DFT results

F13K3Sc2V2 [I4/mmm, no. 139] / r2SCAN+U / volume 13 Å³/atom
InLa2Sn2 [P4/mbm, no. 127] / PBE / volume 31 Å³/atom